Calculated properties

| crystal | symmetry | system | method | remark | highest-frequency Γ mode without LO–TO splitting [1/cm] |
|---|---|---|---|---|---|
| LaAgCdSb2 | P3m1 | - | HSE06 | without LO-TO splitting | 141 |
| Ga₂At₃ | I4₁/amd, tetragonal | -0.75% equibiaxial strain in (110) | LDA | without LO-TO splitting | 129 |